Computed values

With transition-state theory on HSE06-D3(BJ)//r2SCAN+rVV10, we obtain for the reaction Ru(acac)2(CO)2 → Ru(acac)(CO)2* + acac* (Ru(acac)2(CO)2 = bis(acetylacetonato)dicarbonylruthenium) on OH-covered Cu2O(100) (5.6 bridging OH per nm²), a model for native Cu oxide (1.43 nm² cell, gas at 10 Pa) (remark: r2SCAN+rVV10 missed its lab check on sticking probabilities; a lower path may exist; with estimated vibrations) a log10(k/s⁻¹) from the adsorbed state at 250 °C of 0.3.

Calculations on the reaction EtOH → C2H5O* + H* (by C-H scission; EtOH = ethanol) on bare (110) face of molybdenum (1.12 nm² cell, gas at 10 Pa) with transition-state theory on optB88-vdW//r2SCAN+rVV10 (remark: r2SCAN+rVV10 missed its lab check on sticking probabilities; with estimated vibrations) yield a log10(k/s⁻¹) from the adsorbed state at 250 °C of 7.4.

Calculations on the reaction GeH4 → GeH3* + H* (with the H going to the surface's O) on amorphous Al2O3 with 7.2 OH per 100 Å² of surface (1.11 nm² cell, gas at 10 Pa) with transition-state theory on HSE06-D3(BJ)//r2SCAN+rVV10 (remark: r2SCAN+rVV10 missed its lab check on sticking probabilities; includes a surface proton's move; one patch of a glass that a learned potential made; the slab has a lower form; with estimated vibrations) yield a log10(k/s⁻¹) from the adsorbed state at 250 °C of -1.7.

With transition-state theory on rev-vdW-DF2//r2SCAN+rVV10, we obtain for the reaction Ru(tmm)(CO)3 → Ru(tmm)(CO)2* + CO* (Ru(tmm)(CO)3 = tricarbonyl(trimethylenemethane)ruthenium) at a full inhibitor layer of 1,2,4-triazole (bound by triazole → C2H3N3*; 3.8 per nm²), less one molecule per cell, on bare Ru(0001) (1.57 nm² cell, gas at 10 Pa) (remark: not checked against measurements; from a constrained structure, not a true saddle; the inhibitors move aside, over an unknown barrier; the top may be a constrained point on the way into the layer; with estimated vibrations) a log10(k/s⁻¹) from the adsorbed state at 250 °C of 11.4.